DFT results

According to PET-OMAD-S (machine-learned potential), LiNaNb2O6 (R3) has a max. Γ phonon freq. (computed cell) of 878.6 cm-1 and a mixing energy relative to LiNbO3 and NaNbO3 in the R3c structure of 17.00 meV/atom.
According to DFT (PBEsol), rutile-type ZrO2 (P42/mnm) has a calculated widest gap in the density of states around EF of 3.591 eV and a calculated E_gap (HOMO-LUMO) of 3.591 eV. As measured, ZrO2 (phase not stated) has a band gap of 5.8 eV (gate oxide).
At the BLYP level, S2Se2SnTi (Pm) shows an average DOS within approximately ±0.2 eV of the Fermi level of 0.246 states/eV per atom.
At the DFT (PBEsol) level, a (001)-oriented surface of perovskite gadolinium scandate (d_slab = 10.9 Å) shows an E_vac − E_VBM of 5.6 eV.
At the DFT (PBEsol) level, F12K4MgNi3 (Im-3m) (remark: not the ground state) shows a hole effective mass mh* harmonically averaged over directions of 1.220 m_e, a highest spin magnetic moment among all atomic sites of 1.726 Bohr magnetons and a mixing energy relative to KNiF3 and KMgF3 in the Pm-3m structure of -4.412 meV/atom.
According to DFT (PBEsol), HfSi2Ti (Pmn2_1) has a unit-cell parameter a of 3.686 Å, a b-axis lattice constant of 6.642 Å, a lattice parameter c of 5.098 Å, a ρ of 7.518 g/cc, a mean nearest-neighbour distance of 2.513 Å and a min. internuclear distance of 2.420 Å.
At the DFT (PBE) level, aluminum substituting for germanium in GeMoSi3W (P4mm) (site fraction 1/4) shows an average DOS within approximately ±0.4 eV of the Fermi level of 0.191 states/eV per atom.
At the rev-vdW-DF2 level, 2H-MoSe2 (P63/mmc) shows a unit-cell parameter a of 3.303 Å and a lattice parameter c of 13.02 Å. In the lab, MoSe2 (P63/mmc) shows a = 3.3 Å.
According to DFT (PBE), half-Heusler HfNiSi (remark: doubtful: it includes the strain energy of another functional's geometry) has a formation enthalpy of -0.8 eV per atom.
According to PW91, a (100)-oriented surface of Ag3Mg (I4/mmm) (d_slab = 4.1 Å) has an average DOS within approximately ±0.2 eV of the Fermi level of 0.378 states/eV per atom.
At the DFT (PBEsol) level, a (100)-oriented surface of BaCaO6Zr2 (Imm2) (d_slab = 5.8 Å) shows a conduction band minimum below the vacuum level of 1.5 eV.
At the DFT-LDA level, a (110)-oriented surface of L10 GaMn (d_slab = 7.6 Å) shows a calculated band-gap energy of 0.0 eV.
According to DFT (PBEsol), a substitutional phosphorus dopant in silicon-I (dopant: P, 3.12%) has a unit-cell parameter a of 5.425 Å, an average distance from the impurity site to the 4 nearest atoms of 2.334 Å and a ΔV_atom/V_atom of -0.868 %.
According to DFT (PBE), carbon substituting for nitrogen in Mn3NSn (R-3m) (site fraction 1/6) has an average DOS within approximately ±0.4 eV of the Fermi level of 0.733 states/eV per atom, a net magnetic moment of the simulation cell (spin only) of 0.000 Bohr magnetons and a highest spin magnetic moment among all atomic sites of 2.276 Bohr magnetons.
At the DFT (PBEsol) level, a neutral hydrogen interstitial defect in MnRbSb (P4/nmm) (-1.5% biaxial strain in the (001) plane of the ordered structure, 24-atom supercell) (remark: doubtful) shows a highest spin magnetic moment among all atomic sites of 3.757 Bohr magnetons.
According to DFT (PBE), zinc substituting for boron in B2Te5 (I4/m) (dopant: Zn, 25%) (remark: doubtful: the k-points may have missed a band edge, or a crossing of bands) has a calculated widest gap in the density of states around EF of 0.761 eV.
At the PBE+D3(BJ) level, the (10-10) surface of hcp Mg (P63/mmc) (5.5 Å film) (remark: doubtful: it includes the strain energy of another functional's geometry) shows a surface energy per unit area of 0.8 J/m². In the lab, Mg (P63/mmc) shows a mean surface energy of 0.79 J/m².
At the DFT (PBE) level, a (001) film of OsSe2 (about 9 Å thick, with Te for the outermost Se) shows a conduction band minimum below the vacuum level of 4.2 eV.
At the DFT (PBEsol) level, neutral antisite sulfur on the selenium sublattice (site 2 of 2) in Cd2SSe (R3m) (simulation box of 32 atoms) shows a calculated widest gap in the density of states around EF of 0.582 eV and a calculated E_gap (HOMO-LUMO) of 0.582 eV.
According to DFT (PBEsol), a neutral Ti interstitial in TiSiO4 (F-43m) (24-atom cell) has a net magnetic moment of the simulation cell (spin only) of 2 Bohr magnetons and a highest spin magnetic moment among all atomic sites of 1.273 Bohr magnetons.
According to r2SCAN meta-GGA, molybdenum substituting for niobium in 211 MAX phase AlCNb2 (site fraction 1/16) has a unit-cell parameter a of 3.101 Å, a lattice parameter c of 13.90 Å, an average distance from the impurity site to the 3 nearest atoms of 2.152 Å and a ΔV_atom/V_atom of -0.597 %.
According to DFT (PBEsol), a (110)-oriented surface of zinc-blende cadmium selenide (d_slab = 10.8 Å) has a mean nearest-neighbour distance of 2.600 Å, a z_max − z_min of the slab's atomic positions of 8.993 Å and a min. internuclear distance of 2.575 Å.
According to RPBE, neutral antisite aluminum on the indium sublattice in Al2InN3 (Cmc2_1) (48-atom supercell, referenced to the pure elements) (remark: doubtful: it includes the strain energy of another functional's geometry) has an E_f of -2.7 eV.
According to DFT (PBE), neutral antisite nickel on the magnesium sublattice in CMgNi3 (Pm-3m) (simulation box of 35 atoms) (remark: doubtful) has an average DOS within approximately ±0.4 eV of the Fermi level of 0.781 states/eV per atom and a spin polarisation in the vicinity of the Fermi level of -9.66 %.
According to PBE+D3(BJ), Ge2Sn (P-3m1) (remark: doubtful) has an average DOS within approximately ±0.4 eV of the Fermi level of 0.083 states/eV per atom.
At the DFT (PBEsol) level, a (11-20)-oriented surface of PtRu (P-6m2) (d_slab = 8.2 Å) shows a work function Φ of 5.1 eV.
At the PBE+D3(BJ) level, the (110) surface of CsCl-type CsH (Pm-3m) (5.4 Å film) shows an E_vac − E_VBM of 2.8 eV.
At the MEAM (force field) level, iron palladium (P-6m2) shows a V/N of 14 Å³/atom.
At the PET-MAD-S 1.6 (machine-learned potential) level, a (11-20)-oriented surface of HfMoN2 (P-6m2) (d_slab = 7.4 Å) shows a surface energy per unit area of 2.5 J/m².
According to PET-OMAD-S+D3(BJ) (machine-learned potential), As2In6PSb3 (P3m1) has a K0 of 53 GPa.
According to DFT (PBEsol), a (010)-oriented surface of Mg3O5Zn2 (Immm) (d_slab = 8.5 Å) has a conduction band minimum below the vacuum level of 2.7 eV.
At the DFT (PBE) level, a (100)-oriented surface of As2GaIn2P (Imm2) (d_slab = 6.3 Å) shows a mean nearest-neighbour distance of 2.491 Å, a z_max − z_min of the slab's atomic positions of 4.806 Å and a min. internuclear distance of 2.393 Å.